Computed values

formula	space group	theory	remark	ΔEf [eV atom⁻¹]
KMg₂BO₃Br₂	R32	SevenNet-0 (machine-learned potential)	-	-2.33
Pt₈NiAg	P2/m	HSE	doubtful	-0.10
MoCu₃Zn₂	P4/mmm	r²SCAN	-	0.02
LaYW₂N₆	Amm2	MS2	doubtful: it includes the strain energy of another functional's geometry	-0.97
AgZn₂AlS₃O	Cm	GGA-PBEsol	-	-0.96
Mn₂GaSi	P4/mmm	r²SCAN	doubtful	-0.21
HfTi3Ru2Pt2Sb4	C2	GGA-PBEsol	-	-0.75
Au₄InSn₃	Pmm2	GGA-PBEsol	-	-0.22
TiW₂Ga	P4/mmm	HSE	doubtful: it includes the strain energy of another functional's geometry	-0.03
NaGaSi	P6₃/mmc	mBEEF	-	-0.07
CaInAlF₆	P312	optPBE-vdW	-	-3.42
HfTiAg	P4/nmm	MS-PBEl	-	-0.09